## NbRhCo4 [F-43m], neutral N_i defect, periodic cell with 24 atoms
r2SCAN results
average DOS within approximately ±0.4 eV of the Fermi level: 0.900 states/eV per atom
DOS spin polarization near EF: -52.18 %
total spin magnetic moment of the cell: 27.04 μB
maximum local spin moment: 1.905 μB

## Heusler MnCo2Si [Fm-3m], Au substituting for Si, 12.5% Au
PBEsol results
average DOS within approximately ±0.4 eV of the Fermi level: 0.459 states/eV per atom
DOS spin polarization near EF: 50.70 %
total spin magnetic moment of the cell: 37.03 μB
maximum local spin moment: 2.948 μB

## V3RhAu [I4mm], Mn_Rh defect, substituted fraction x = 1/5
PBEsol results
average DOS within approximately ±0.4 eV of the Fermi level: 0.941 states/eV per atom
DOS spin polarization near EF: -2.41 %
total spin magnetic moment of the cell: 1.56 μB
maximum local spin moment: 1.423 μB

## Ta10IrPd [P-1]
HSE06 results
average DOS within approximately ±0.4 eV of the Fermi level: 0.520 states/eV per atom
GH: 89.47 GPa
E_VRH: 237.2 GPa
highest Γ-point phonon frequency of the simulation cell: 196.8 cm⁻¹
Ta5Pd–Ta5Ir mixing energy (C2/m endmembers as reference): -1.362 meV per atom
νH: 0.326

## ScNi2Zn [P4/mmm]
PBEsol results
average DOS within approximately ±0.4 eV of the Fermi level: 0.441 states/eV per atom

## LaScCu4 [Cmmm], Ni_Cu defect, substituted fraction x = 1/16
r2SCAN+rVV10 results
average DOS within approximately ±0.4 eV of the Fermi level: 0.643 states/eV per atom

## ZrTi3Pt4Si4 [Pm]
rVV10 results
average DOS within approximately ±0.4 eV of the Fermi level: 0.429 states/eV per atom

## ordered Hf0.5Zr0.5N [P321]
AM05 results
average DOS within approximately ±0.4 eV of the Fermi level: 0.545 states/eV per atom

## Cu2GeS3 (copper germanium sulfide) [Imm2]
vdW-DF2 results
average DOS within approximately ±0.4 eV of the Fermi level: 0.143 states/eV per atom

## ScCoIn5 [P4/mmm], neutral V_In defect (11-fold site), periodic cell with 28 atoms
vdW-DF3-opt2 results
average DOS within approximately ±0.4 eV of the Fermi level: 0.493 states/eV per atom

## Mg2AuZn3 [R-3m], Cu substituting for Mg, 1 in 8
PBEsol results
remark: doubtful
average DOS within approximately ±0.4 eV of the Fermi level: 0.225 states/eV per atom

## NiPtBi2O8 [P2/m]
r2SCAN results
average DOS within approximately ±0.4 eV of the Fermi level: 0.182 states/eV per atom
DOS spin polarization near EF: -8.86 %
maximum local spin moment: 1.582 μB

## ScAg2Zn [P4mm], neutral Sc vacancy, 32-atom cell
HSE06 results
average DOS within approximately ±0.4 eV of the Fermi level: 0.430 states/eV per atom

## Zr2V3Ir [P63/mmc]
r2SCAN+SOC results
average DOS within approximately ±0.4 eV of the Fermi level: 0.938 states/eV per atom

## Nb3S4 [P63/m]
r2SCAN results
average DOS within approximately ±0.4 eV of the Fermi level: 0.421 states/eV per atom

## Sc2ZrTi3Nb2C8 [C2/m]
HSE06 results
average DOS within approximately ±0.4 eV of the Fermi level: 0.122 states/eV per atom
ScZr2NbC4–ScTi2NbC4 mixing energy (Imma endmembers as reference): 28.70 meV per atom